Computed values

crystal & theory & shortest bond from adsorbate N to surface Ru [Å] & N-H bond length within the adsorbate [Å] & N-N bond length within the adsorbate [Å] \\
\hline
NH2NH adsorbed on the Ru (10-11) facet & rev-vdW-DF2 & 2.10 & 1.03 & 1.45 \\